Calculated properties

Task: estimate the PBE result for Cs3ScI6 (Fm-3m).
Answer: volume 56 Å³/atom

Q: What does PBEsol+D3 give for In3Al3P2As4 (Cm) (-0.8% biaxial strain in the (010) plane)?
A: The electron band mass is 0.08 m0.

Q: What does PBE give for ε-FeSi (P213) (at 16 GPa)?
A: The volume is 10 Å³/atom.

Task: estimate the PBEsol result for ordered Hg0.5Zn0.5S (P3m1).
Answer: ΔEf -0.5 eV per atom

Q: What does PBEsol give for ordered Zr0.5Ti0.5Cu (Amm2)?
A: The volume is 16 Å³/atom.

Task: estimate the SevenNet-l3i5 (machine-learned potential) result for ordered SnHf0.5Zr0.5O3 (P4/mmm) (remark: without LO-TO splitting).
Answer: highest phonon wavenumber at q = 0 (without LO–TO splitting) 744 cm-1

Q: What does PBEsol give for InAlBN3 (Cm) (remark: doubtful)?
A: The directional harmonic mean hole mass ⟨1/mh*⟩⁻¹ is 0.547 m0.

Task: estimate the SevenNet-l3i5 (machine-learned potential) result for ordered AlP0.5As0.5 (R3m) ((0001) plane strained biaxially by -1%).
Answer: volume 22 Å³/atom

Task: estimate the PBE result for Ti4In2NO (P-3m1) (remark: doubtful: it includes the strain energy of another functional's geometry).
Answer: ΔEf -1.2 eV per atom

Q: What does PBEsol give for YPt2InP (P4/nmm)?
A: The D(E) averaged from about 0.2 eV below to about 0.2 eV above EF is 0.630 states/eV per atom.

Q: What does PBE give for elemental bismuth (P4/nmm)?
A: The D(E) averaged from about 0.4 eV below to about 0.4 eV above EF is 0.564 states/eV per atom.

Q: What does MS2 give for FeMn (Pm-3m) (at 10 GPa)?
A: The total magnetic moment per atom is 1.5 μ_B/atom.